{"formula": "RbSr3Cu11AuO16", "sg": "Imm2", "case": "(001) surface plane", "xc": "DFT-r2SCAN", "surface energy γ [J/m2]": 0.48}
{"formula": "LaMg8", "sg": "I4/mmm", "case": "(110) surface", "xc": "DFT-r2SCAN", "surface energy γ [J/m2]": 0.81}
{"formula": "BiTa3O9", "sg": "P21/m", "case": "(10-1) surface", "xc": "DFT-r2SCAN", "surface energy γ [J/m2]": 0.81}
{"formula": "Zr3FeSb3", "sg": "Cmc21", "case": "(021) surface", "xc": "DFT-r2SCAN", "surface energy γ [J/m2]": 1.22}
{"formula": "NiZr2N3 (nickel zirconium nitride)", "sg": "P21/m", "case": "(111) surface plane", "xc": "DFT-r2SCAN", "surface energy γ [J/m2]": 1.33}
{"formula": "K3B6O10Br", "sg": "R3m", "case": "(10-11) surface", "xc": "DFT-r2SCAN", "remark": "may be polar", "surface energy γ [J/m2]": 0.59}
{"formula": "W6OBr3Cl7", "sg": "R32", "case": "(01-15) surface plane", "xc": "r²SCAN+rVV10", "remark": "perhaps lowered by a distortion", "surface energy γ [J/m2]": 0.92}
{"formula": "Rb2HgCd2Te4 (rubidium mercury cadmium telluride)", "sg": "Ibam", "case": "(010) surface plane", "xc": "r²SCAN+rVV10", "surface energy γ [J/m2]": 0.30}
{"formula": "Fe6AlGe (iron aluminum germanide)", "sg": "P4/mmm", "case": "(001) surface plane", "xc": "DFT-r2SCAN", "surface energy γ [J/m2]": 2.06}
{"formula": "MoAs2Se", "sg": "P-1", "case": "(101) surface plane", "xc": "DFT-r2SCAN", "surface energy γ [J/m2]": 0.49}
{"formula": "RbLa4InTe4 (rubidium lanthanum indium telluride)", "sg": "C2/m", "case": "(001) surface plane", "xc": "r²SCAN+rVV10", "surface energy γ [J/m2]": 0.47}
{"formula": "OsInGa2 intermetallic", "sg": "Pmn21", "case": "(111) surface plane", "xc": "r²SCAN+rVV10", "remark": "may be polar", "surface energy γ [J/m2]": 1.51}
{"formula": "InSeCl (indium selenochloride)", "sg": "P21/c", "case": "(101) surface plane", "xc": "r²SCAN+rVV10", "surface energy γ [J/m2]": 0.25}
{"formula": "EuBi11O11(SO3)6F", "sg": "P1", "case": "(010) surface", "xc": "DFT-r2SCAN", "surface energy γ [J/m2]": 0.38}
{"formula": "CaSn(BO3)2", "sg": "R-3", "case": "(10-14) surface plane", "xc": "r²SCAN+rVV10", "surface energy γ [J/m2]": 1.11}
{"formula": "MnNi12Ga2Sb (manganese nickel gallium antimonide)", "sg": "I4/mmm", "case": "(110) surface plane", "xc": "DFT-r2SCAN", "surface energy γ [J/m2]": 2.06}
{"formula": "Ag4Ga3AlTe8 (silver gallium aluminum telluride)", "sg": "P-4", "case": "(101) surface plane", "xc": "r²SCAN+rVV10", "surface energy γ [J/m2]": 0.42}
{"formula": "Cs2Cd6Te7 (cesium cadmium telluride)", "sg": "P42nm", "case": "(301) surface plane", "xc": "r²SCAN+rVV10", "surface energy γ [J/m2]": 0.33}
{"formula": "Ta4PtZn2 intermetallic", "sg": "P6/mmm", "case": "(20-21) surface plane", "xc": "DFT-r2SCAN", "surface energy γ [J/m2]": 2.49}
{"formula": "Ta2Be17 intermetallic", "sg": "R-3m", "case": "(0001) surface plane", "xc": "DFT-r2SCAN", "surface energy γ [J/m2]": 2.56}
{"formula": "Sn2O(SO4) (ditin(II) oxide sulfate)", "sg": "P-421c", "case": "(110) surface plane", "xc": "DFT-r2SCAN", "surface energy γ [J/m2]": 0.23}
{"formula": "BaLa2Fe2O7 (barium lanthanum iron oxide)", "sg": "P42/mnm", "case": "(113) surface plane", "xc": "r²SCAN+U", "surface energy γ [J/m2]": 1.18}
{"formula": "CsScZr2N4 (cesium scandium zirconium nitride)", "sg": "P63/mmc", "case": "(0001) surface plane", "xc": "r²SCAN+rVV10", "surface energy γ [J/m2]": 0.40}
{"formula": "ZrAl3-type MnPd3", "case": "(001) surface plane", "xc": "DFT-r2SCAN", "surface energy γ [J/m2]": 1.72}